{"compound": "Sr2LaNbN4", "space_group": "Pmn2_1, No. 31", "method": "r²SCAN", "compression modulus [GPa]": 83}
{"compound": "Y2AgIn3", "space_group": "P3m1, No. 156", "method": "r²SCAN", "compression modulus [GPa]": 67}
{"compound": "La2SiO5 (lanthanum monosilicate)", "space_group": "P2_1/c, No. 14", "method": "r²SCAN", "compression modulus [GPa]": 101}
{"compound": "Eu2ZnP2", "space_group": "Cmc2_1, No. 36", "method": "r²SCAN", "compression modulus [GPa]": 55}
{"compound": "Sr5(BO3)3Br", "space_group": "C222_1, No. 20", "method": "r²SCAN", "compression modulus [GPa]": 77}
{"compound": "Sc2Ru3Zn", "space_group": "R-3m, No. 166", "method": "r²SCAN", "compression modulus [GPa]": 164}
{"compound": "CrUSe3", "space_group": "Pnma, No. 62", "method": "r²SCAN", "compression modulus [GPa]": 71}
{"compound": "DyBi2O4I", "space_group": "P4/mmm, No. 123", "method": "r²SCAN", "compression modulus [GPa]": 74}
{"compound": "BaCuMg2S4", "space_group": "Cmcm, No. 63", "method": "r²SCAN", "compression modulus [GPa]": 64}
{"compound": "Zr6NbAu", "space_group": "I4/mmm", "method": "r²SCAN", "compression modulus [GPa]": 108}
{"compound": "La4Si3", "space_group": "I-43d, No. 220", "method": "r²SCAN", "compression modulus [GPa]": 52}
{"compound": "ordered In0.5Ga0.5Bi", "space_group": "I-42d, No. 122", "method": "r²SCAN+rVV10", "compression modulus [GPa]": 42}